Computed values

We ran r2SCAN+rVV10 on ThTlTe₂Br (space group P2₁/m, no. 11) and found that its b-axis hole effective mass is 0.58 m_0, its m* of holes at 3° from the a-axis is 0.72 m_0 and its mh* (3° from c*) is 25 m_0.

We ran DFT (r2SCAN) on Ga₂Pd₄Sc₃ (space group C2/m, no. 12) and found that its average QTAIM charge of Sc is 1.59 e, its average QTAIM charge of Pd is -1.19 e and its average QTAIM charge of Ga is 0.00 e.

We ran hybrid DFT (HSE06) on Sr3Si4P6 (space group P21/m) and found that its calculated band gap Eg is 1.20 eV.

When PtLaRbO₃ (space group C2/m, no. 12) is calculated with DFT (r2SCAN), the me*[010] is 0.14 m_0 and the electron effective mass along a is 3.5 m_0.